[HSE06] monoclinic HfO2 [P21/c], Te on O's site, on the O site with 4 Hf neighbours at a mean 2.20 Å, net spin 0 μB at charge +4 and 1 μB at charge +3 (remark: it has rearranged away from the named sites; one charge is never the lowest (negative U); an unsure charge correction): transition level (3+/4+) above E_v = 2.92 eV, transition level (3+/4+) below E_c = 2.80 eV